Ti$_{4}$InGeC$_{2}$ (space group P$\bar{6}$m2, hexagonal); DFT (r2SCAN); resistivity–mean free path product along the worst axis 30.9 ×10⁻¹⁶ Ω m²
C$_{14}$H$_{16}$CdN$_{2}$O$_{6}$S (space group C2/c, monoclinic); r²SCAN+rVV10; electron effective mass at 4° from [10$\bar{1}$] 3.2 m₀; effective electron mass in the b direction 5.2 m₀; electron effective mass along a direction 24° from the reciprocal axis c* 21 m₀
Ba$_{2}$In$_{3}$Al$_{4}$Sn (space group P$\bar{4}$m2, tetragonal); DFT (r2SCAN); stiffness matrix element C$_{11}$ 70.7 GPa; stiffness matrix element C$_{12}$ 40.3 GPa; stiffness matrix element C$_{13}$ 28.7 GPa; stiffness matrix element C$_{33}$ 91.0 GPa; stiffness matrix element C$_{44}$ 36.7 GPa; stiffness matrix element C$_{66}$ 27.6 GPa
Ca$_{2}$Pt$_{5}$Cu$_{2}$In (space group P4/mbm, tetragonal); DFT (r2SCAN); absolute value of the nuclear quadrupole coupling constant of copper 29.4 MHz; highest Cu NQR frequency 15.0 MHz; V$_{zz}$ at the In nucleus -5.86 ×10²¹ V/m²; η of the EFG at In 0.00; absolute value of the nuclear quadrupole coupling constant of indium 109 MHz; highest In NQR frequency 18.2 MHz
AlTi$_{4}$Se$_{4}$S$_{4}$ (space group F$\bar{4}$3m, cubic); DFT (r2SCAN); η of the EFG at Se 0.01; V$_{zz}$ at the S nucleus -0.54 ×10²¹ V/m²; η of the EFG at S 0.08; absolute value of the nuclear quadrupole coupling constant of sulfur 0.898 MHz; highest S NQR frequency 0.450 MHz
K$_{3}$NbF$_{8}$ (space group P6$_{3}$mc, hexagonal); DFT (r2SCAN); calculated energy band gap 3.47 eV
BaLaCl$_{4}$ (space group C2/c, monoclinic); r²SCAN+rVV10; n(Cl 3p) per atom summed over filled states 5.6; Cl 3p-band center vs. E$_{F}$ (occupied states) -6.65 eV
Hf2Ru3Sb2 (space group R3m); DFT (r2SCAN); n(Hf 5d) per atom summed over filled states 3.0; Hf 5d-band center vs. VBM (occupied states) -2.97 eV; n(Ru 4d) per atom summed over filled states 7.6; Ru 4d-band center vs. VBM (occupied states) -2.71 eV; n(Sb 5s) per atom summed over filled states 1.4; Sb 5s-band center vs. VBM (occupied states) -10.90 eV
Ta$_{2}$Se$_{3}$ (space group C2/m, monoclinic); r²SCAN+rVV10; reflectivity for light of wavelength 450 nm 30 %; reflectivity for light of wavelength 550 nm 38 %; reflectivity for light of wavelength 633 nm 34 %; reflectivity for light of wavelength 650 nm 33 %
Zr$_{2}$TiNiPd$_{3}$As$_{4}$ (space group Pm, monoclinic); DFT (r2SCAN); average volume of zirconium atoms by Bader partitioning 13.8 Å3; average volume of titanium atoms by Bader partitioning 10.8 Å3; average volume of nickel atoms by Bader partitioning 13.3 Å3; average volume of palladium atoms by Bader partitioning 18.4 Å3; average volume of arsenic atoms by Bader partitioning 20.8 Å3
Au$_{8}$ZnAl$_{2}$ (space group P$\bar{1}$, triclinic); DFT (r2SCAN); calculated band gap with SOC 0.00 eV
filled skutterudite BaPt$_{4}$Ge$_{12}$; DFT (r2SCAN); DOS at the Fermi level (SOC included) 0.48 per eV per atom
BaSr3Mg4 (space group P4/mmm); DFT (r2SCAN); elastic shear modulus 11.4 GPa; E 28.5 GPa; Poisson's ratio ν 0.25; crystal density 2.71 g/cm^3; K 19.3 GPa; A^U 2.6
NiIn$_{2}$Te$_{4}$ (space group P1, triclinic); r²SCAN+rVV10; B/G 2.16; P-wave velocity V$_{P}$ 2.92 km s⁻¹; transverse speed of sound 1.56 km s⁻¹; Debye sound velocity v$_{D}$ 1.74 km s⁻¹; Debye temp. 164 K; minimum lattice thermal conductivity 0.33 W/mK
SrPb$_{2}$SnBr$_{8}$ (space group P2/m, monoclinic); r²SCAN with spin–orbit coupling; valence-band spin-splitting energy 0.00 meV; linear spin-splitting coefficient for holes 0.00 eV Å; magnitude of the conduction-band spin splitting 0.00 meV; conduction-band spin-splitting constant α 0.00 eV Å
Y$_{2}$ScGaO (space group P4/mmm, tetragonal); DFT (r2SCAN); V/N 19.3 Å^3/atom
Cs$_{4}$TlPb$_{3}$F$_{12}$ (space group Im$\bar{3}$m, cubic); DFT (r2SCAN); mean Bader charge on cesium atoms 0.92 e; mean Bader charge on thallium atoms 1.26 e; mean Bader charge on lead atoms 1.60 e; mean Bader charge on fluorine atoms -0.81 e
Ta$_{3}$Pd$_{3}$Te$_{14}$ (space group P2$_{1}$/m, monoclinic); r²SCAN+rVV10; average volume of palladium atoms by Bader partitioning 18.1 Å3; average volume of tantalum atoms by Bader partitioning 14.9 Å3; average volume of tellurium atoms by Bader partitioning 32.0 Å3
Zr$_{4}$CoN$_{2}$ (space group Cmcm, orthorhombic); DFT (r2SCAN); Zr 4d projected DOS at the Fermi level (states/eV per Zr atom) 0.46; Co 3d projected DOS at the Fermi level (states/eV per Co atom) 0.66; N 2p projected DOS at the Fermi level (states/eV per N atom) 0.073
Hg$_{6}$TiAs$_{4}$Cl$_{7}$ (space group Pa$\bar{3}$, cubic); r²SCAN+rVV10; n(Hg 5d) per atom summed over filled states 9.9; Hg 5d-band center vs. VBM (occupied states) -7.48 eV; n(Ti 3d) per atom summed over filled states 2.5; n(As 4s) per atom summed over filled states 1.7; As 4s-band center vs. VBM (occupied states) -12.18 eV; n(As 4p) per atom summed over filled states 3.8
Mg3ZnIn3 (space group Cmmm); DFT (r2SCAN); unscreened plasma frequency 6.53 eV; v$_{F}$,rms 10.1 ×10⁵ m/s; product of electrical resistivity ρ and carrier mean free path λ 12.4 ×10⁻¹⁶ Ω m²; lowest Drude plasma frequency 5.89 eV; ħω_p (max) 7.20 eV; resistivity × MFP along the best axis 10.6 ×10⁻¹⁶ Ω m²
KHg$_{2}$MnCl$_{8}$ (space group P$\bar{1}$, triclinic); r²SCAN+U+rVV10; convex hull distance ΔE$_{hull}$ 45 meV/atom; crystal density 4.24 g/cm^3; spin-orbit-corrected formation energy per atom -1.155 eV atom⁻¹
Ag6S2F3 (space group P-1); DFT (r2SCAN); unscreened plasma frequency 1.82 eV; v$_{F}$,rms 2.50 ×10⁵ m/s; product of electrical resistivity ρ and carrier mean free path λ 38.9 ×10⁻¹⁶ Ω m²; lowest Drude plasma frequency 1.25 eV; ħω_p (max) 2.25 eV; resistivity × MFP along the best axis 26.8 ×10⁻¹⁶ Ω m²
Mg2GaAl (space group C2/m); DFT (r2SCAN) (remark: metallic, and in good metals electrons carry most of the heat); B/G 1.76; P-wave velocity V$_{P}$ 5.56 km s⁻¹; transverse speed of sound 3.16 km s⁻¹; Debye sound velocity v$_{D}$ 3.51 km s⁻¹; Debye temp. 394 K; minimum lattice thermal conductivity 0.94 W/mK
LaRhPdSb2 (space group P4/nmm); DFT (r2SCAN); La 5d projected DOS at the Fermi level (states/eV per La atom) 0.42; La 4f projected DOS at the Fermi level (states/eV per La atom) 0.10; Rh 4d projected DOS at the Fermi level (states/eV per Rh atom) 0.39; Pd 4d projected DOS at the Fermi level (states/eV per Pd atom) 0.24; Sb 5s projected DOS at the Fermi level (states/eV per Sb atom) 0.057; Sb 5p projected DOS at the Fermi level (states/eV per Sb atom) 0.30
C10H17Cl3CuN4O (space group P-1); r²SCAN+rVV10; n-type DOS effective mass 14 m₀; conduction band effective density of states N$_{c}$ at 300 K 1.4e+21 cm⁻³; spacing of the two lowest conduction bands in the spin channel of the CBM 2.58 eV; hole eff. mass 23 m₀; m$_{h}$* (DOS) 9.2 m₀; N$_{v}$ at 300 K 7e+20 cm⁻³
Hf$_{2}$Mo$_{3}$Si (space group P6$_{3}$/mmc, hexagonal); DFT (r2SCAN); average volume of hafnium atoms by Bader partitioning 14.8 Å3; average volume of molybdenum atoms by Bader partitioning 18.5 Å3; average volume of silicon atoms by Bader partitioning 17.7 Å3
La$_{6}$PtSe$_{5}$ (space group C2/m, monoclinic); r²SCAN+rVV10; La 5d projected DOS at the Fermi level (states/eV per La atom) 0.63; La 4f projected DOS at the Fermi level (states/eV per La atom) 0.083; Pt 5d projected DOS at the Fermi level (states/eV per Pt atom) 0.059; Se 4p projected DOS at the Fermi level (states/eV per Se atom) 0.050
YNi$_{2}$Zn$_{9}$ (space group I4$_{1}$/amd, tetragonal); DFT (r2SCAN); B$_{0}$ 110 GPa
Li2La3AmSb2O12 (space group P1); DFT (r2SCAN); n(Am 5f) per atom summed over filled states 6.2; Am 5f-band center vs. VBM (occupied states) -0.53 eV; n(Sb 5s) per atom summed over filled states 0.7; Sb 5s-band center vs. VBM (occupied states) -8.77 eV; n(Sb 5p) per atom summed over filled states 1.0; Sb 5p-band center vs. VBM (occupied states) -5.64 eV
Au$_{3}$In (space group I4/mmm, tetragonal); DFT (r2SCAN); mean Bader charge on gold atoms -0.31 e; mean Bader charge on indium atoms 0.93 e
Rh$_{2}$GeBi (space group Pmc2$_{1}$, orthorhombic); DFT (r2SCAN); resistivity–mean free path product along the worst axis 61.2 ×10⁻¹⁶ Ω m²